According to PBEsol, CsLiCdS2 in P3m1, No. 156 has a bulk modulus of 35 GPa. According to PET-OMat-S (machine-learned potential), SrZrPt2 in P4/mmm has a volume of 22.2 Å³ per atom.